Calculated properties

Formula & Symmetry & System & Functional & Result \\
\hline
CuPd & P3m1 & - & vdW-DF3-opt2 & density of states within about 0.2 eV of the Fermi energy 0.593 states/eV per atom; ⟨v_F⟩ 5.226 10⁵ m/s \\
Mg4TaO5 & I4/m & - & r²SCAN & density of states within about 0.2 eV of the Fermi energy 0.508 states/eV per atom \\
LuPd4In & F-43m & on the lattice of LuCu4In & HSE06 & density of states within about 0.2 eV of the Fermi energy 0.401 states/eV per atom \\
CaRh2TlPb & I4mm & at 5 GPa & HSE06 & density of states within about 0.2 eV of the Fermi energy 0.337 states/eV per atom \\
Pd2In & R3m & - & r²SCAN+D3(BJ)-ATM & density of states within about 0.2 eV of the Fermi energy 0.460 states/eV per atom; direction-averaged Drude plasma frequency 6.155 eV; ω_p (basal plane) 6.204 eV; bare c-axis plasma frequency ω_p,c 6.054 eV; ρ_0λ averaged over transport directions 10.30 10⁻¹⁶ Ω m²; ρλ figure of merit for basal-plane transport 9.617 10⁻¹⁶ Ω m² \\
CrCuTe4 & P2/m & -1.5% biaxial strain in the (100) plane & r²SCAN & density of states within about 0.2 eV of the Fermi energy 0.300 states/eV per atom; near-E_F spin polarization -28.39 %; maximum site-projected spin moment 3.124 μB; E(ε) − E(0) 3.574 meV/atom; avg. in-plane stress (+ = tension) -1.381 GPa \\
CaNiSn & P4/nmm & - & PBEsol+SOC & density of states within about 0.2 eV of the Fermi energy 0.734 states/eV per atom \\
Hf2WPd & P4/mmm & - & r²SCAN & density of states within about 0.2 eV of the Fermi energy 0.632 states/eV per atom; ⟨v_F⟩ 4.762 10⁵ m/s \\
LaGe5 & Immm & +2.25% biaxial strain in the (100) plane, other dimensions held & r²SCAN & density of states within about 0.2 eV of the Fermi energy 0.416 states/eV per atom; E(ε) − E(0) 11.48 meV/atom; avg. in-plane stress (+ = tension) 3.658 GPa \\
Sc3ZnGa2 & P4/mmm & - & GAM & density of states within about 0.2 eV of the Fermi energy 0.607 states/eV per atom \\
YNi3Cu2 & P6/mmm & - & PBEsol+SOC & density of states within about 0.2 eV of the Fermi energy 0.686 states/eV per atom \\
hexagonal GaTe & P6_3/mmc & +3.6% shear strain between [11-20] and [1-100] & rVV10 & density of states within about 0.2 eV of the Fermi energy 0.027 states/eV per atom; E(ε) − E(0) 2.988 meV/atom; shearing stress (τ) 0.850 GPa \\